First-principles data

the Rh(111)/Pca2_1-Hf0.5Zr0.5O2(111)/Rh(111) junction in short circuit (6 cation planes thick, ordered alloy, fcc Rh strained to fit the film, abrupt single-domain model, polarization counted from cubic fluorite, with 1/2 F added for each outermost cation at its top interface, polarized toward the top interface) was studied in RPBE on r2SCAN+rVV10 geometries (remark: not checked against measurements; rough, as the potential in the film isn't linear; the film became distorted at an interface), where its out-of-plane electric field in the film (negative if it opposes the polarization) equals 1.6 MV/cm.
Zr substituting for Hf at the (100) twin boundary in monoclinic HfO2 (charge state 0, one solute atom per 1.10 nm²) was studied in r²SCAN (remark: not checked against measurements), where its segregation energy from a substitutional site in bulk HfO2 (negative if bound) (most stable site) equals 0.00 eV.
AlN:Pb (P63mc, [Pb] = 1.3×10²¹ cm⁻³, 2.78% of Al sites) (periodically doped with neutral impurities, r2SCAN cell parameters from before doping, excluding SOC) was studied in HSE06 on r2SCAN geometries (remark: not checked against measurements), where its mean energy of the majority-spin Pb p level in the conduction band (above the valence band edge) equals 6.26 eV, its bottom of the majority-spin Pb p level in the conduction band (above the valence band edge) equals 6.13 eV, its top of the majority-spin Pb p level in the conduction band (above the valence band edge) equals 6.35 eV, its filling of the majority-spin Pb p level in the conduction band equals 0.0 % and its share on Pb of the majority-spin Pb p level in the conduction band equals 33 %.
Within r2SCAN+rVV10 on rescaled rev-vdW-DF2 geometries, scandium replacing one silicon atom 4.5 Å beneath the tetragonal MoSi2(110) surface terminated by molybdenum and silicon (remark: the same calculation in rev-vdW-DF2 missed its lab check on pure metals) is found to have a substitution energy (Sc taken from solid Sc, Si returned to solid Si) of 1.23 eV.
Within TASK on r2SCAN geometries, cubic SrTiO3 (Pm-3m) with a 3.7% Y fraction on the Sr sublattice (6.2×10²⁰ cm⁻³) (periodically doped with neutral impurities, r2SCAN cell parameters from before doping, excluding SOC) (remark: the same calculation in HSE06 missed its lab check; forms that distort the whole host were lower) is found to have a Fermi level above the valence band edge of 2.882 eV, an optical effective mass of the electrons of 0.756 m_e and a unscreened plasma energy of 1.06 eV.
An O atom (bonded to 2 Ga and 1 Zn; 3.71 Å from the defect) at interstitial H (charge -1; as H on metal; nearest metals In at 1.7 Å, Zn at 2.7 Å, Zn at 2.9 Å, Ga at 3.3 Å and Ga at 3.8 Å) in a-In–Ga–Zn–O with cation ratio In:Ga:Zn = 2:3:1 was studied in r²SCAN (remark: not checked against measurements; a learned potential made the glass; usually not the lowest form at this charge; includes a lasting rearrangement of the glass; without the cell's charged background, about 0.2 eV higher per unit of positive charge; with the core hole its sign may differ), where its initial-state O 1s binding-energy shift (relative to its element's mean in the defect-free film) equals -0.14 eV and its initial-state O 1s binding-energy shift (relative to the same atom without the defect) equals -0.13 eV.
Within r2SCAN+rVV10, a Cl atom (in ClGa; bonded to Ga) of reacted GaCl3 (split into ClGa (on Rh) and 2 × Cl (on Rh)) on pristine Rh(111) (areal coverage of 1.01 per square nanometer) (remark: other products may be lower) is found to have a bond length Cl-Ga of 2.12 Å and a height above the adsorbate-free surface's top heavy atom of 4.0 Å.
Within rev-vdW-DF2//r2SCAN+rVV10, the etch step SF4(g) → F (on 1 Si) + SF3 (on 1 Ge) (SF4 breaking its S-F bond) on bare Si0.5Ge0.5(100), with buckled dimers (p(2×2)) (1.22 nm² cell) (remark: not checked against measurements; one random arrangement of the alloy) is found to have an adsorption energy before reaction (negative if bound) of -0.58 eV and a reaction energy (from the separated reactants to the product) of -3.34 eV.
Within r²SCAN, an isolated 2.96 nm thick (111) slab of tantalum metal in Im-3m (conduction along [10-1] at 300 K, 31 atomic planes thick) (remark: not checked against measurements; magnetic here, unlike the bulk, perhaps spuriously; functionals differ widely on its moments) is found to have a ballistic conductance per width (Fermi level shifted by -0.2 eV) of 33.7 G₀/nm, a ballistic conductance per width (Fermi level shifted by -0.1 eV) of 30.4 G₀/nm, a ballistic conductance per width (Fermi level shifted by +0.1 eV) of 28.3 G₀/nm and a ballistic conductance per width (Fermi level shifted by +0.2 eV) of 25.3 G₀/nm.
Within PBE0-D3(BJ)//ωB97X-D3(BJ), the gas-phase abstraction SiH(N(CH3)2)3 + NH2 → Si(N(CH3)2)3 + NH3 (remark: the same calculation in ωB97M-V missed its lab check on activation energies) is found to have an activation enthalpy at 298 K (from separated reactants, doublet path) of -4.1 kJ/mol.
aqueous H2O2 oxidation of Si–H in Si(SiH3)(OH)2-H with NH3 present, a cluster model of Si (3 additional explicit water molecules, 1 M preassociated etchant, stepwise oxidation) was studied in LC-ωPBE-D3(BJ)/SMD//B3LYP-D4 (remark: this method missed its lab check; the change with temperature is unreliable), where its log10 of the Eyring rate per bond in s⁻¹ (80 °C, 1 mol/L of preassociated etchant) equals -3.0.
An In atom (neighbours O at 2.08, 2.10, 2.11, 2.21 and 2.22 Å; nearest metal In at 3.31 Å; 2.68 Å from the defect) at interstitial H (charge +1; as a hydroxyl; nearest metals In at 2.7 Å, In at 2.7 Å, In at 2.7 Å, In at 3.2 Å and In at 3.8 Å) in amorphous In2O3 was studied in LAK ΔSCF on r2SCAN geometries (remark: not checked against measurements; a learned potential made the glass; the structure isn't a minimum in HSE06; without the cell's charged background, about 0.2 eV higher per unit of positive charge), where its core-level In 3d binding-energy shift (relative to its element's mean in the defect-free film) equals 0.40 eV.